We ran LDA on Bi_Sn (site 2 of 4) in TaSn4S6Se4 (P3m1, No. 156) (1 in 12) (remark: doubtful: it includes the strain energy of another functional's geometry) and found that its substitutional energy is 1.24 eV.